[RPBE on rescaled rev-vdW-DF2 geometries] subsurface interstitial H under the ferromagnetic Co(0001) surface, H areal density 2.1 nm⁻², energetically preferred site in the top 2.15 Å of the solid (remark: the same calculation in rev-vdW-DF2 missed its lab check on pure metals): absorption energy of H relative to ½ H2(g) (negative = exothermic) = 0.39 eV, energy relative to the adsorbed state H* = 0.79 eV
[rev-vdW-DF2] interstitial S in the subsurface of Ni/Si-terminated NiSi(111), axes b < a < c, 1.3 S atoms/nm², most stable site up to 2.15 Å deep (remark: this method missed its lab check on pure metals; a whole plane shifted sideways, so it may depend on the slab's size; metastable, as a structure with a displaced host atom lies over 1 eV lower): absorption energy (μ_S = E(H2S) − E(H2), gas-phase references, exothermic negative) = 2.87 eV, energy relative to the adsorbed state S* = 4.24 eV
[r2SCAN+rVV10 on rescaled rev-vdW-DF2 geometries] interstitial N in the Rh(110) subsurface, N areal density 1.6 nm⁻², energetically preferred site in the top 2.15 Å of the solid (remark: the same calculation in rev-vdW-DF2 missed its lab check on pure metals): E_abs = E(host + N) − E(host) − [E(NH3, gas) − 3/2 E(H2, gas)] = 1.55 eV, energy relative to the adsorbed state N* = 0.87 eV
[rev-vdW-DF2] oxygen interstitial in the subsurface region of Al3Ti(110) (Al-terminated), 1.4 O atoms/nm², lowest-energy site 2.15–5 Å below the surface (remark: this method missed its lab check on pure metals): absorption energy (μ_O = E(H2O) − E(H2), gas-phase references, exothermic negative) = -0.40 eV, energy relative to the adsorbed state O* = 1.58 eV
[BEEF-vdW on rescaled rev-vdW-DF2 geometries] interstitial O in the Nb(110) subsurface, 1.6 O atoms/nm², lowest-energy site 2.15–4.3 Å below the surface (remark: the same calculation in rev-vdW-DF2 missed its lab check on pure metals): absorption energy (μ_O = E(H2O) − E(H2), gas-phase references, exothermic negative) = -1.37 eV, energy relative to the adsorbed state O* = 1.01 eV
[RPBE on rescaled rev-vdW-DF2 geometries] interstitial B in the Ta(110) subsurface, 1.6 B atoms/nm², lowest-energy site 2.15–4.3 Å below the surface (remark: the same calculation in rev-vdW-DF2 missed its lab check on pure metals): E_abs = E(host + B) − E(host) − [E(BH3, gas) − 3/2 E(H2, gas)] = -0.82 eV, energy relative to the adsorbed state B* = 0.16 eV
[RPBE on rescaled rev-vdW-DF2 geometries] interstitial S in the Ir(111) subsurface, 1.7 S atoms/nm², lowest-energy site 2.15–4.3 Å below the surface (remark: the same calculation in rev-vdW-DF2 missed its lab check on pure metals; a host atom moved far off its site): absorption energy (μ_S = E(H2S) − E(H2), gas-phase references, exothermic negative) = 4.61 eV, energy relative to the adsorbed state S* = 6.45 eV
[r2SCAN+rVV10 on rescaled rev-vdW-DF2 geometries] Si-terminated tetragonal MoSi2(112) with subsurface interstitial Cl, Cl areal density 1.2 nm⁻², energetically preferred site in the top 2.15 Å of the solid (remark: the same calculation in rev-vdW-DF2 missed its lab check on pure metals; a host atom moved far off its site; metastable, as a structure with a displaced host atom lies over 1 eV lower): E_abs of Cl (gas ref. HCl − 0.5 H2, exothermic negative) = 7.30 eV, energy relative to the adsorbed state Cl* = 8.90 eV
[BEEF-vdW on rescaled rev-vdW-DF2 geometries] subsurface interstitial C under the Mo(110) surface, 1.8 C atoms/nm², most stable site up to 2.15 Å deep (remark: the same calculation in rev-vdW-DF2 missed its lab check on pure metals): absorption energy (C referenced to gas-phase CH4 − 2 H2, negative = exothermic) = 1.82 eV, energy relative to the adsorbed state C* = 0.68 eV
[r2SCAN+rVV10 on rescaled rev-vdW-DF2 geometries] fluorine interstitial in the subsurface region of Mo3Si(110) (Si-terminated), 1.5 F atoms/nm², lowest-energy site 2.15–4.3 Å below the surface (remark: the same calculation in rev-vdW-DF2 missed its lab check on pure metals): E_abs of F (gas ref. HF − 0.5 H2, exothermic negative) = 4.25 eV, energy relative to the adsorbed state F* = 5.47 eV
[RPBE on rescaled rev-vdW-DF2 geometries] subsurface interstitial C under the Al/Rh-terminated RhAl(110) surface, 1.3 C atoms/nm², most stable site 2.15 to 4.3 Å deep (remark: the same calculation in rev-vdW-DF2 missed its lab check on pure metals): absorption energy (C referenced to gas-phase CH4 − 2 H2, negative = exothermic) = 5.11 eV, energy relative to the adsorbed state C* = 1.81 eV
[BEEF-vdW on rescaled rev-vdW-DF2 geometries] interstitial N in the W(110) subsurface, N areal density 1.8 nm⁻², energetically preferred site in the top 2.15 Å of the solid (remark: the same calculation in rev-vdW-DF2 missed its lab check on pure metals): E_abs = E(host + N) − E(host) − [E(NH3, gas) − 3/2 E(H2, gas)] = 1.67 eV, energy relative to the adsorbed state N* = 2.68 eV